Calculated properties

When the reaction C2H5* → C2H5(g) (desorption of a radical) at a surface Al atom on otherwise clean AlSb(110) surface (an adjacent Sb free of adsorbates, cell area 1.61 nm²) is calculated with r2SCAN+rVV10, the length of the Al-C bond to be cleaved, before cleavage is 1.97 Å.